{"compound": "freestanding HfO₂ membrane with (111) faces and 8 cation layers, derived from the polar oIII polymorph (Pca2_1)", "system": "polar along c, added OH⁻/H⁺ ion pairs at 1 per 45 Å² cell, anion on the positive face and cation on the negative", "method": "LDA on r2SCAN+rVV10 geometries", "remark": "not checked against measurements; sensitive to the arrangement of H", "vacuum level of the positively polarized surface relative to the negatively polarized surface [eV]": 0.62}
{"compound": "freestanding Hf₀.₅Zr₀.₅O₂ membrane with (011) faces and 8 cation layers, derived from the polar oIII polymorph (Pca2_1)", "system": "polar c axis, alternating Hf/Zr planes, 3 × (O → NH) per 37 Å² surface cell on each side", "method": "r2SCAN on r2SCAN+rVV10 geometries", "remark": "not checked against measurements; it may have no barrier to the lower form; sensitive to the arrangement of H; only metastable", "vacuum level of the positively polarized surface relative to the negatively polarized surface [eV]": -0.76}